DFT results

| Formula | Symmetry | Method | Unscreened Drude plasma energy [eV] | Lowest bare plasma energy over all polarisations [eV] | Energy of the lowest plasmon mode [eV] | Q_LSP (−ε′/ε″) at 633 nm | Solar-weighted absorptance of an optically thick sample [%] | Luminous transmittance T_lum for a 10 nm thin film [%] |
|---|---|---|---|---|---|---|---|---|
| Sc3Ni7Al2 | R-3m | r²SCAN | 3.57 | 2.70 | 12.75 | 0.51 | 37 | 28 |